We ran transition-state theory on r2SCAN-D4//PBE0-D3(BJ) on the gas-phase reaction Bi(OiPr)3 → BiH(OiPr)2 + Me2CO (remark: not checked against measurements) and found that its lg(k∞/s⁻¹) at T = 200 °C is -0.9, its lg(k∞/s⁻¹) at T = 300 °C is 1.7 and its lg(k∞/s⁻¹) at T = 400 °C is 3.6.
We ran DFT (PBEsol) on randomly distributed Si vacancies in orthorhombic ZrSi2 (space group Cmcm) (5.9 defects per 100 lattice sites, i.e. 9% of the Si sublattice) and found that its D_calc is 4.88 g/cm³ and its (V − V_perfect)/V_perfect at equal number of lattice sites (uncertainty ≥ 0.5 pp) is -0.9 %.
When an intermediate of the gas-phase ligand exchange NiCp2 + AlCl3 → NiCpCl + AlCpCl2 (triplet state, old and new bonds both present) is calculated with ωB97X-D3(BJ), the entropy difference ΔS vs. free reactants (298 K, 1 bar) is -153.6 J/(mol K), the Hirshfeld charge of the first reactant fragment is 0.24 e and the net unpaired spin population on the atoms from the first reactant is 1.94.
We ran hybrid DFT (HSE06) on a B self-interstitial in c-BN (charge +2, spin 1/2, about C3v symmetry, nucleus: B with 3 N at 1.48 Å and 3 B at 1.72 Å, part of the defect and with the most spin) (remark: this charge is never the stable one; in a test radical the isotropic part was over 25% off the all-electron value) and found that its ¹¹B Fermi contact term A_iso is 60.3 MHz and its A_dip(¹¹B) (A∥ = A_iso + 2A_dip) is 52.5 MHz.
When an In atom (bonded to 6 O at 2.16 to 2.32 Å) in non-crystalline In–Ga–Zn oxide with [In]:[Ga]:[Zn] = 4:1:1 (defect-free, melt-quenched sample 4) is calculated with HSE06 on r2SCAN geometries (remark: such values missed their lab check, which had only other elements; a learned potential made the glass), the ¹¹⁵In C_Q is -181 MHz.
When interstitial Ca in CaSi2 (space group R-3m) (in an open site, not as a dumbbell, lowest such form found) is calculated with r2SCAN + dilute-defect thermodynamics with r2SCAN vibrations (remark: not checked against measurements), the base-10 logarithm of the equilibrium number of defects per lattice site at 400 °C in the stoichiometric compound is -28.8, the log10 c_eq (per lattice site) at 400 °C, Ca-rich by 0.2 at.% is -19.9 and the log10 c_eq (per lattice site) at 400 °C, Si-rich by 0.2 at.% is -33.2.
We ran LAK ΔSCF on r2SCAN geometries on the metal atom (of those within 4 Å) whose 1s level changes most at interstitial H (charge +1) in non-crystalline In–Ga–Zn oxide with [In]:[Ga]:[Zn] = 3:2:1 (remark: not checked against measurements; a learned potential made the glass; without the cell's charged background, about 0.2 eV higher per unit of positive charge; some sites include a lasting rearrangement of the glass) and found that its avg. ΔBE(In 3d) (4 In sites, vs. mean In BE of the defect-free film) is 0.30 eV, its lowest In 3d chemical shift from the mean indium binding energy in the defect-free film (4 sites where the atom is indium) is 0.05 eV and its maximum ΔE_B(In 3d) over 4 In-occupied sites, referenced to the mean for In in the defect-free film is 0.67 eV.
We ran r2SCAN+rVV10 on Ir adatom on free-standing 1H-MoS2 monolayer with a MoS_3 vacancy cut from the upper face, one Mo removed with three of its S neighbours (adsorbed state for incidence from below) (remark: this method missed its lab check) and found that its height above the mid-plane of the sheet is -0.39 angstrom.
We ran RPBE//r2SCAN+rVV10 on the reaction BH3(g) → BH2* + H* (dissociative adsorption; BH2 goes to the C atom and H to the Si atom) at an atom of a step's edge and the lower terrace's nearest (bare Si and bare C) on stepped (000-1) surface of 4H-SiC (bilayer step height), all other surface sites capped by H (2.62 nm² supercell) (remark: not checked against measurements) and found that its reaction energy from separated reactants to product is -3.06 eV.
We ran TASK on an O vacancy with added 2 H near the interface of amorphous Al2O3 on β-Ga2O3(-201) (1.1 Å into the β-Ga2O3 from interface 1) (remark: one site in one model; the passivant doesn't stay bonded at the defect; includes a wider rearrangement of the stack; the same calculation in HSE06 missed its lab check) and found that its (+4/+2) trap energy level above the β-Ga2O3 valence band (E_T − E_V) is 1.33 eV.
When P substituting for Ir at the metastable form of the coincidence interface of IrAl(110) with O-terminated α-quartz SiO2(0001) (1.27 nm² of interface per solute atom, surface cell ratio 10:6, relative rotation 0°, residual SiO2 strain 1.4% / -0.6%) is calculated with DFT (PBEsol) (remark: not checked against measurements; an idealized interface, with no sites tried inside the SiO2; the partner has distorted; the clean interface may be only metastable), the ΔE_seg for the lowest-energy segregation site, bulk IrAl substitutional reference (negative = attractive) is -5.11 eV.
When CH3NH2(ads) → CH3(ads) + NH2(ads) on C54-phase TiSi2(111) with Si termination is calculated with r2SCAN+rVV10//rev-vdW-DF2 (remark: not checked against measurements), the ΔE_r (each adsorbed species calculated separately) is -0.79 eV.
We ran RPBE//PBE0-D3(BJ) on the gas-phase reaction CH3CHCCCH2 → CH3CCCCH + H2 (remark: not checked against measurements) and found that its ΔH_rxn at 298 K is 130.4 kJ/mol.
We ran LAK with a full core hole on r2SCAN geometries on an O atom (of a hydroxyl; neighbours Ga at 2.00 Å (which has 4 O), Zn at 2.04 Å (4 O), Zn at 2.10 Å (4 O); H at 0.983 Å; 0.98 Å from the defect) at interstitial H (charge +1; as a hydroxyl; nearest metals Ga at 2.4 Å, Zn at 2.4 Å, Zn at 2.6 Å, Zn at 2.9 Å and Zn at 3.2 Å) in amorphous InGaZnO4 (cooled at 270 K/ps) (1 eV broadening, energy scale calibrated to ZnO's measured peak) (remark: such values missed their lab check; a learned potential made the glass) and found that its O K-edge XANES onset energy at σ = 0.25 Mb is 534.23 eV, its normalized first moment of the O K-edge XAS spectrum over 528–548 eV is 539.43 eV and its energy of the sole O K-edge XANES peak is 537.4 eV.
When polar o-phase (Pca21) HfO2 containing uncompensated O vacancies at a site concentration of 1.56% ((001) film at -2% biaxial strain, Hf32O63 cell, uniform polarization reversal with oxygen crossing the cation planes, through Pbcm) is calculated with r2SCAN+rVV10, the volume per cation at the transition state is 31.79 Å^3 and the calculated bandgap energy (at the transition state) is 2.50 eV.
We ran r2SCAN+rVV10 on fluorinated monoclinic ZrO2 (001) surface with 7.5 F in bridging sites per nm², after 0.9 HF per nm² adsorbed (1.07 nm² supercell) and found that its q_H from Bader charge analysis, averaged over added H with 1 O in the first coordination shell is 0.63 e and its average H–O bond length of added H bonded to 1 O is 0.966 angstrom.
When substitutional lanthanum at the Hf site in the 180° polarization domain wall lying on (010) in Pca2_1 Hf0.5Zr0.5O2 (with the tetragonal pattern kept and the polar layers in register, cations ordered in planes that alternate along c, at -2% biaxial strain across the polar axis, charge -1, defect at (0, 0, 0) of the non-polar parent's cell, one defect per 53 Å² of wall) is calculated with r2SCAN on r2SCAN+rVV10 geometries (remark: not checked against measurements; the periodic cell distorts the wall's potential step; uncorrected for its images' field, which can attract the wall), the absolute difference in defect energy between the two domains is 0.017 eV.
We ran DFT (r2SCAN) on Re on Ag's site at the top of the slip by 1/6[11-2] on (111) in Ag (space group Fm-3m) and found that its net atomic charge of Re from Bader analysis, site nearest the fault plane is 0.20 e, its nearest-neighbour distance of Re at the site closest to the fault plane is 2.815 angstrom, its Bader charge on Re in the bulk-like region far from the fault is 0.19 e, its nearest-neighbor distance of Re far from the fault is 2.879 angstrom and its ΔV_rel at a site remote from the fault plane is -1.9 Å^3.
We ran r2SCAN+rVV10 on wurtzite AlN with 25% Zn and 25% Ge on the cation sublattice (0 GPa, Al24Zn12Ge12N48 quasirandom supercell, single configuration, one polar domain) (remark: not checked against measurements) and found that its piezoelectric coefficient e33 is 0.96 C m⁻², its piezoelectric coefficient e31 is -0.46 C m⁻², its piezoelectric coefficient e15 is -0.32 C m⁻² and its effective piezoelectric stress coefficient e31,f of a clamped film is -0.71 C m⁻².
When SiH2I2 adsorbed on Ru/Si-terminated CsCl-type RuSi(110) is calculated with detailed balance with unit sticking on rev-vdW-DF2 (remark: this method missed its lab check on binding energies), the common logarithm of the desorption rate coefficient k_des in s⁻¹ at 200 °C is -2.8, the common logarithm of the desorption rate coefficient k_des in s⁻¹ at 300 °C is 0.6 and the common logarithm of the desorption rate coefficient k_des in s⁻¹ at 400 °C is 3.0.
When lithium impurity atoms dissolved in tetragonal MoSi2 (space group I4/mmm) (Δμ_i ≤ 0 and vacancy E_f ≥ 0 as the only bounds on the rich limits, no limits from other compounds) is calculated with DFT (r2SCAN) (remark: not checked against measurements; may not be converged with the cell's size; this route is in doubt), the activation energy for interstitial diffusion at equilibrium under Mo-rich conditions, referenced to the most stable site is 5.14 eV and the activation energy for interstitial diffusion at equilibrium under Si-rich conditions, referenced to the most stable site is 4.43 eV.
We ran hybrid DFT (HSE06) on a Sc substitutional on Si in quartz (SiO2) (space group P3_221) (charge +1, spin 1, about C1 symmetry, nucleus: Si with 4 O at 1.59 to 1.67 Å, 3.96 Å from the atom with the most spin) (remark: a lower, rearranged state exists; the isotropic part lacks core polarization) and found that its eigenvalue of A(²⁹Si) closest to zero is 17.6 MHz, its middle principal silicon-29 HFC value by magnitude is 19.1 MHz and its ²⁹Si HF tensor principal value A_ii (largest in magnitude) is 19.6 MHz.
We ran transition-state theory on r2SCAN+rVV10 (no better than guessing on published processes) on the initial uptake of tetrakis(dimethylamido)hafnium after the inhibitor aniline (100 Pa; a full layer wherever it stays) on clean W(110) versus β-Si3N4(0001) with surface densities of 6.0 nm⁻² OH and 6.0 nm⁻² NH (p_precursor = 10 Pa) (remark: this method missed its lab check on sticking probabilities; first steps on ideal surfaces, not a film's selectivity; the slab has a lower form; this approach missed its lab check on selectivity; uptake on W(110) is rough) and found that its log10(rate on W(110) / rate on hydroxylated Si3N4) at 150 °C is -3.9, its log10(rate on W(110) / rate on hydroxylated Si3N4) at 250 °C is -5.2 and its log10(rate on W(110) / rate on hydroxylated Si3N4) at 350 °C is -5.9.
When tetragonal SrNi2Sb2 (space group I4/mmm) (r2SCAN lattice parameters and atomic positions) is calculated with HSE06 + Boltzmann transport with a constant mean free path (remark: the same calculation in r2SCAN missed its lab check), the apparent Hall density at T = 295 K based on the magnitude of the average R_H is 6.60 ×10²² cm⁻³ and the Hall mobility μ_H at 295 K per nanometer of mean free path is 0.657 cm² V⁻¹ s⁻¹.